r2SCAN+rVV10 run on OH-terminated m-HfO₂(1̄11) (terminal OH: 2.3 nm⁻², bridging OH: 2.3 nm⁻²), N atom (bonded to 2 C and Al, and to Hf of the surface; one of 2 alike) of intact adsorbed Al(NMe2)3, 0.76 nm⁻² coverage finished: shortest bond length N-C = 1.48 Å, longest bond length N-C = 1.49 Å, bond length N-Al = 1.93 Å, bond length N-Hf (to the surface) = 2.39 Å, height above the adsorbate-free surface's top heavy atom = 0.6 Å
r2SCAN+rVV10 run on TiO₂(001) (anatase, hydroxylated, terminal OH at 4.7 nm⁻²), N atom (bonded to 2 C, and to Ti of the surface) of intact adsorbed imidazole, 0.78 nm⁻² coverage (remark: the real surface's full reconstruction is left out) finished: shortest bond length N-C = 1.33 Å, longest bond length N-C = 1.38 Å, bond length N-Ti (to the surface) = 2.23 Å, height above the adsorbate-free surface's top heavy atom = 0.5 Å
r2SCAN+rVV10 run on bare NiSi(010), in the setting Pnma, whose b is the shortest axis, N atom (bonded to 2 C and Hf, and to Si of the surface; one of 2 alike) of intact adsorbed Hf(NEtMe)4, coverage 0.44 per nm² (remark: the thin slab distorts; the surface is metastable, as it has a lower form) finished: shortest bond length N-C = 1.48 Å, longest bond length N-C = 1.50 Å, bond length N-Hf = 2.26 Å, bond length N-Si (to the surface) = 1.93 Å, height above the adsorbate-free surface's top heavy atom = 2.0 Å
r2SCAN+rVV10 run on clean (100) surface of silicon with p(2×2) ordering of buckled dimers, N atom (bonded to 2 C and Zr; one of 2 alike) of intact adsorbed Zr(NEtMe)4, 0.42 nm⁻² coverage (remark: partly dissociated, with a bond stretched by over 18%) finished: shortest bond length N-C = 1.46 Å, longest bond length N-C = 1.47 Å, bond length N-Zr = 2.06 Å, height above the adsorbate-free surface's top heavy atom = 3.3 Å
r2SCAN+rVV10 run on non-crystalline InGaZnO₄ carrying 6.9 OH per nm² of surface, N atom (in C4H13N2OZr; bonded to 2 C and Zr, and to Ga of the surface) of the adsorbed product of the step O-Zr(NMe2)3* + H2O → O-Zr(NMe2)2(OH)* + HNMe2 (earlier: Zr(NMe2)4 binds at O-H and loses NMe2 as HNMe2), 0.86 nm⁻² coverage (remark: one small patch, and a learned potential made the glass; the surface is metastable, as it has a lower form; the product may have lower forms) finished: shortest bond length N-C = 1.46 Å, longest bond length N-C = 1.47 Å, bond length N-Zr = 2.30 Å, bond length N-Ga (to the surface) = 1.98 Å, height above the adsorbate-free surface's top heavy atom = 0.8 Å
r2SCAN+rVV10 run on hydroxylated α-Al2O3(0001), with 15.3 bridging OH per nm², N atom (in a molecule with no bond to the surface; bonded to 2 C and Hf; one of 4 alike) of intact adsorbed Hf(NEt2)4, coverage 0.73 per nm² finished: shortest bond length N-C = 1.46 Å, longest bond length N-C = 1.47 Å, bond length N-Hf = 2.07 Å, height above the adsorbate-free surface's top heavy atom = 3.3 Å